Relaxed structures from a DFT study of Sn on Si's site next to interstitial Li in Si (Fd-3m)

They can include metastable forms, forms that only their symmetry keeps from distorting, and reference structures, such as a clean host or a free molecule. Many lattices were held, and may come from another functional. Learned potentials proposed many of the starting structures, and made any amorphous part.

A supercell with the defect (1 Li, 63 Si and 1 Sn atoms, charge +1), relaxed in r2SCAN:
65
Lattice="10.8884 0 0 0 0 10.8885 0 -10.8885 0" pbc="T T T"
Si 6.118 -10.212 0.65
Si 0.675 -10.205 0.679
Si 3.395 -7.476 0.669
Si 8.846 -7.473 0.669
Si 0.681 -4.785 0.665
Si 6.125 -4.764 0.682
Si 3.418 -2.05 0.671
Si 8.841 -2.037 0.678
Si 4.805 -8.803 1.997
Si 10.212 -8.816 2.012
Si 2.044 -6.125 2.041
Si 7.49 -6.119 2.037
Si 10.182 -3.454 1.993
Si 4.77 -3.404 2.04
Si 2.071 -0.675 2.003
Si 7.456 -0.673 2.01
Si 3.465 -10.157 3.349
Si 8.741 -10.096 3.293
Si 0.738 -2.163 3.279
Si 0.676 -7.483 3.4
Si 6.116 -7.455 3.409
Si 3.419 -4.778 3.398
Si 8.841 -4.772 3.415
Si 6.128 -2.046 3.399
Si 2.072 -8.81 4.757
Si 7.455 -8.815 4.758
Si 4.756 -6.123 4.767
Si 10.211 -6.127 4.764
Si 2.067 -3.445 4.764
Si 7.453 -3.433 4.769
Li 2.035 -0.681 4.763
Si 4.784 -0.68 4.761
Sn 10.138 -0.689 4.772
Si 6.126 -10.205 6.129
Si 3.417 -7.476 6.132
Si 8.842 -7.482 6.12
Si 0.671 -4.769 6.133
Si 6.115 -4.792 6.127
Si 0.74 -10.085 6.245
Si 8.728 -2.164 6.25
Si 3.452 -2.088 6.17
Si 4.769 -8.845 7.486
Si 10.184 -8.799 7.535
Si 2.04 -6.127 7.485
Si 7.489 -6.129 7.488
Si 4.796 -3.439 7.523
Si 10.204 -3.437 7.522
Si 2.067 -0.683 7.528
Si 7.452 -0.684 7.518
Si 6.126 -7.488 8.847
Si 3.418 -10.203 8.861
Si 8.842 -10.219 8.855
Si 0.679 -7.469 8.869
Si 3.391 -4.774 8.857
Si 8.84 -4.782 8.867
Si 0.672 -2.049 8.854
Si 6.113 -2.041 8.877
Si 2.042 -8.847 10.207
Si 7.491 -8.842 10.202
Si 4.77 -6.123 10.205
Si 10.203 -6.125 10.209
Si 2.041 -3.402 10.21
Si 7.487 -3.404 10.213
Si 4.755 -0.681 10.208
Si 10.211 -0.681 10.21

A supercell with the defect (1 Li, 63 Si and 1 Sn atoms, charge +1), relaxed in HSE06:
65
Lattice="10.8884 0 0 0 0 10.8885 0 -10.8885 0" pbc="T T T"
Si 0.673 -10.204 0.68
Si 6.118 -10.212 0.65
Si 3.393 -7.476 0.671
Si 8.844 -7.473 0.669
Si 0.68 -4.786 0.664
Si 6.124 -4.764 0.684
Si 3.418 -2.049 0.671
Si 8.84 -2.036 0.678
Si 4.806 -8.802 1.997
Si 10.211 -8.815 2.013
Si 2.043 -6.124 2.042
Si 7.49 -6.118 2.038
Si 10.181 -3.454 1.991
Si 4.769 -3.403 2.04
Si 2.071 -0.674 2.003
Si 7.456 -0.672 2.011
Si 3.464 -10.157 3.35
Si 8.742 -10.097 3.295
Si 0.737 -2.165 3.278
Si 0.675 -7.484 3.401
Si 6.116 -7.456 3.41
Si 3.419 -4.778 3.398
Si 8.841 -4.772 3.416
Si 6.127 -2.046 3.4
Si 2.074 -8.811 4.755
Si 7.455 -8.814 4.759
Si 4.755 -6.123 4.767
Si 10.211 -6.126 4.765
Si 2.067 -3.445 4.764
Si 7.454 -3.432 4.769
Li 2.044 -0.694 4.75
Si 4.784 -0.679 4.761
Sn 10.143 -0.69 4.77
Si 6.125 -10.205 6.13
Si 3.416 -7.477 6.133
Si 8.842 -7.483 6.121
Si 0.67 -4.769 6.134
Si 6.115 -4.793 6.127
Si 0.743 -10.09 6.241
Si 8.729 -2.162 6.249
Si 3.451 -2.088 6.169
Si 4.768 -8.844 7.487
Si 10.186 -8.801 7.533
Si 2.04 -6.126 7.485
Si 7.489 -6.129 7.489
Si 4.796 -3.438 7.523
Si 10.204 -3.436 7.523
Si 2.069 -0.683 7.525
Si 7.453 -0.682 7.518
Si 6.124 -7.487 8.848
Si 3.417 -10.203 8.861
Si 8.843 -10.218 8.855
Si 0.678 -7.47 8.868
Si 3.39 -4.773 8.858
Si 8.839 -4.781 8.868
Si 0.672 -2.047 8.853
Si 6.113 -2.04 8.877
Si 2.041 -8.847 10.207
Si 7.491 -8.841 10.201
Si 4.768 -6.121 10.206
Si 10.203 -6.125 10.209
Si 2.041 -3.4 10.21
Si 7.486 -3.403 10.213
Si 4.755 -0.679 10.208
Si 10.211 -0.68 10.21

A supercell with the defect (1 Li, 63 Si and 1 Sn atoms, charge +1), relaxed in PBEsol:
65
Lattice="10.8884 0 0 0 0 10.8885 0 -10.8885 0" pbc="T T T"
Si 6.119 -10.214 0.647
Si 0.676 -10.206 0.679
Si 3.394 -7.475 0.668
Si 8.846 -7.474 0.67
Si 0.682 -4.786 0.664
Si 6.126 -4.765 0.682
Si 3.418 -2.05 0.673
Si 8.841 -2.036 0.678
Si 4.811 -8.798 1.993
Si 10.215 -8.816 2.012
Si 2.044 -6.124 2.042
Si 7.491 -6.119 2.038
Si 10.179 -3.457 1.99
Si 4.771 -3.404 2.04
Si 2.072 -0.673 2.007
Si 7.455 -0.673 2.011
Si 3.468 -10.153 3.346
Si 8.741 -10.094 3.292
Si 0.735 -2.163 3.277
Si 0.677 -7.484 3.4
Si 6.116 -7.452 3.41
Si 3.418 -4.776 3.398
Si 8.841 -4.772 3.417
Si 6.128 -2.045 3.4
Si 2.073 -8.813 4.753
Si 7.453 -8.814 4.759
Si 4.752 -6.123 4.768
Si 10.213 -6.127 4.765
Si 2.067 -3.441 4.765
Si 7.452 -3.433 4.768
Li 2.031 -0.681 4.762
Si 4.78 -0.679 4.76
Sn 10.136 -0.691 4.774
Si 6.126 -10.206 6.128
Si 3.416 -7.479 6.133
Si 8.842 -7.482 6.12
Si 0.673 -4.768 6.132
Si 6.115 -4.794 6.126
Si 0.737 -10.083 6.245
Si 3.453 -2.089 6.171
Si 8.726 -2.168 6.254
Si 4.77 -8.846 7.486
Si 10.181 -8.797 7.539
Si 2.04 -6.128 7.484
Si 7.49 -6.129 7.488
Si 4.799 -3.441 7.525
Si 10.207 -3.439 7.524
Si 2.067 -0.683 7.523
Si 7.451 -0.683 7.518
Si 6.127 -7.488 8.846
Si 3.417 -10.202 8.859
Si 8.843 -10.222 8.855
Si 0.679 -7.468 8.87
Si 3.39 -4.775 8.858
Si 8.839 -4.781 8.867
Si 0.673 -2.048 8.853
Si 6.113 -2.04 8.878
Si 2.042 -8.847 10.207
Si 7.493 -8.842 10.201
Si 4.771 -6.123 10.204
Si 10.202 -6.124 10.21
Si 2.041 -3.4 10.211
Si 7.487 -3.403 10.213
Si 4.752 -0.681 10.208
Si 10.212 -0.682 10.211

A supercell with the defect (1 Li, 63 Si and 1 Sn atoms, charge +1), relaxed in RPBE:
65
Lattice="10.8884 0 0 0 0 10.8885 0 -10.8885 0" pbc="T T T"
Si 6.118 -10.213 0.648
Si 0.677 -10.205 0.679
Si 3.395 -7.475 0.668
Si 8.846 -7.474 0.669
Si 0.683 -4.786 0.663
Si 6.126 -4.765 0.682
Si 3.418 -2.05 0.673
Si 8.841 -2.036 0.677
Si 4.809 -8.799 1.994
Si 10.215 -8.816 2.011
Si 2.044 -6.124 2.042
Si 7.491 -6.119 2.038
Si 10.18 -3.456 1.99
Si 4.771 -3.404 2.04
Si 2.073 -0.673 2.006
Si 7.454 -0.674 2.01
Si 3.468 -10.154 3.347
Si 8.737 -10.09 3.287
Si 0.739 -2.165 3.275
Si 0.677 -7.483 3.4
Si 6.115 -7.452 3.41
Si 3.419 -4.776 3.398
Si 8.842 -4.772 3.416
Si 6.128 -2.046 3.4
Si 2.073 -8.811 4.754
Si 7.453 -8.813 4.76
Si 4.752 -6.124 4.767
Si 10.212 -6.127 4.764
Si 2.067 -3.442 4.765
Si 7.451 -3.435 4.768
Li 2.032 -0.68 4.762
Si 4.781 -0.68 4.761
Sn 10.132 -0.691 4.775
Si 6.126 -10.206 6.128
Si 3.417 -7.478 6.133
Si 8.842 -7.482 6.12
Si 0.673 -4.768 6.132
Si 6.114 -4.795 6.126
Si 0.742 -10.081 6.248
Si 3.453 -2.089 6.171
Si 8.721 -2.173 6.258
Si 4.769 -8.846 7.486
Si 10.181 -8.796 7.538
Si 2.041 -6.127 7.485
Si 7.489 -6.129 7.488
Si 4.798 -3.441 7.524
Si 10.207 -3.44 7.524
Si 2.069 -0.683 7.525
Si 7.45 -0.683 7.52
Si 6.127 -7.488 8.846
Si 3.418 -10.202 8.86
Si 8.843 -10.221 8.855
Si 0.68 -7.468 8.87
Si 3.391 -4.775 8.858
Si 8.839 -4.782 8.868
Si 0.673 -2.048 8.853
Si 6.112 -2.041 8.878
Si 2.042 -8.847 10.207
Si 7.493 -8.842 10.201
Si 4.771 -6.123 10.204
Si 10.203 -6.124 10.21
Si 2.042 -3.401 10.21
Si 7.487 -3.403 10.213
Si 4.753 -0.681 10.208
Si 10.212 -0.682 10.211
